{"formula": "intermetallic PdAg3", "sg": "P63/mmc", "case": "(10-10) face, 9.8 Å film", "xc": "PET-MAD-S 1.6 (machine-learned potential)", "surface energy [J/m²]": 1.05}
{"formula": "intermetallic Pt2Au3Ag2", "sg": "C2/m", "case": "(001) face, 17.0 Å film", "xc": "HSE", "remark": "doubtful: it includes the strain energy of another functional's geometry", "surface energy [J/m²]": 0.96}
{"formula": "Nb4C2SiGe", "sg": "P-6m2", "case": "(11-20) surface, 6.4 Å film", "xc": "r2SCAN+D3(BJ)", "surface energy [J/m²]": 2.83}
{"formula": "B5SbAs4", "sg": "R3m", "case": "(11-20) face, 6.9 Å film", "xc": "vdW-DF-C09", "remark": "doubtful: it includes the strain energy of another functional's geometry", "surface energy [J/m²]": 1.60}
{"formula": "intermetallic FeNi2", "sg": "I4/mmm", "case": "(110) face, 3.5 Å film", "xc": "PET-OMat-S (machine-learned potential)", "surface energy [J/m²]": 2.41}
{"formula": "intermetallic PdAu2", "sg": "R-3m", "case": "(10-11) face, 13.5 Å film", "xc": "AM05", "remark": "doubtful: it includes the strain energy of another functional's geometry", "surface energy [J/m²]": 1.64}
{"formula": "intermetallic TiAu2Cu", "sg": "P4/mmm", "case": "(110) face, 6.3 Å film", "xc": "PET-OMat-S (machine-learned potential)", "surface energy [J/m²]": 1.29}
{"formula": "NaPoSe2", "sg": "I41/amd", "case": "(101) face, 16.0 Å film", "xc": "r²SCAN", "surface energy [J/m²]": 0.22}
{"formula": "La2PtPd", "sg": "R-3m", "case": "(11-20) surface, 6.3 Å film", "xc": "HISS", "remark": "doubtful: it includes the strain energy of another functional's geometry", "surface energy [J/m²]": 1.01}
{"formula": "potassium manganese chloride", "sg": "P21/m", "case": "(001) face, 8.0 Å film", "xc": "GGA-PBEsol", "remark": "not the ground state", "surface energy [J/m²]": 0.06}
{"formula": "Ti2VSi3 (titanium vanadium silicide)", "sg": "Amm2", "case": "(010) face, 3.7 Å film", "xc": "r²SCAN", "remark": "doubtful: it includes the strain energy of another functional's geometry", "surface energy [J/m²]": 2.17}
{"formula": "Hf2ZrSiC4", "sg": "P3m1", "case": "(11-20) surface, 3.5 Å film", "xc": "HSE12s", "remark": "doubtful: it includes the strain energy of another functional's geometry", "surface energy [J/m²]": 1.61}